GaInO3 (space group R32) (+1.5% uniaxial strain along [0001]) was studied in PBEsol, where its electron effective mass equals 0.18 m_0.
Within r2SCAN+rVV10, InB₇N₈ (space group Cmm2) (P = 4 GPa) is found to have an electron effective mass of 0.83 m_0.
21R-SiC (space group R3m) (+1.5% biaxial strain in the (11-20) plane) was studied in LDA, where its electron effective mass equals 0.51 m_0. Measurements on unstrained SiC (α, P63mc) find an electron mass of 0.6 m_e (averaged effective mass).
La2Y3LuO9 (space group Cm) (-2% biaxial strain in the (100) plane) was studied in PBE, where its electron effective mass equals 1.15 m_0.